Formula & System & Method & Remark & Core-level Ir 4f7/2 binding energy (from the Fermi level, calibrated to one measured line) [eV] & Core-level Ir 4f7/2 binding-energy shift (relative to the substrate's own line) [eV] \\
\hline
bare Ir(111) & surface Ir atom (bonded to 9 Ir, and to N of the adsorbate; 0.1 Å above the adsorbate-free surface's top heavy atom; one of 2 alike) beside the adsorbed product of the step Hf(NMe2)4 → Hf(NMe2)3* + NMe2*, coverage 0.98 per nm² & RPBE ΔSCF on r2SCAN+rVV10 geometries & its lab check passed, but had no case like this; the product may have lower forms & 60.53 & -0.28 \\